First-principles data

Al7 N8 Sc1 [Cm, #8], substitutional Gd impurity at the Sc site, ordered alloy
functional: DFT (r2SCAN)
distance from the Gd atom to its nearest neighbour, N (charge +1): 2.15 Å
displacement of the Gd atom from the lattice site (charge +1): 0.16 Å